MgCd2HgSSe3 (Pm) / hybrid DFT (HSE06) / E_form: -0.8 eV per atom
HfAgIn (P6_3/mmc) / MACE-MPA-0 (machine-learned potential) / E_form: -0.1 eV per atom
Mo2IrRu5Al4 (I4/mmm) / DFT (PBEsol) / E_form: -0.5 eV per atom
ordered SrGa1.5Al2.5 (P-4m2) / WC / E_form: -0.3 eV per atom
ordered Mg0.5Zn0.5Se (Pmn2_1) / SevenNet-0 (machine-learned potential) / E_form: -0.9 eV per atom
TaRuNi4 (F-43m) / hybrid DFT (HSE06) (remark: doubtful) / E_form: -0.2 eV per atom
Fr2Na3I2Cl3 (Cm) / hybrid DFT (HSE06) / E_form: -1.8 eV per atom
CsBrF2 (Pnnm) / r2SCAN+D3(BJ)-ATM / E_form: -2.0 eV per atom
YZrAg2 (Amm2) / PET-MAD-S 1.6 (machine-learned potential) / E_form: -0.1 eV per atom
YAgNiB2C (I-4m2) / DFT-LDA / E_form: -0.3 eV per atom
Ti2PdAg (P4/mmm) / DFT (PBEsol) / E_form: -0.3 eV per atom
Cu3S (Cmcm) / DFT (r2SCAN) (remark: doubtful: it relaxed to a cell whose proportions differ from the given one's by over 8%) / E_form: 0.1 eV per atom